Compound	Method	Remark	Substitution energy of Nb for W relative to bulk Nb and bulk W [eV]
W(110) slab with a single Nb-for-W substitution at 4.4 Å depth	RPBE on rescaled rev-vdW-DF2 geometries	the same calculation in rev-vdW-DF2 missed its lab check on pure metals	-0.38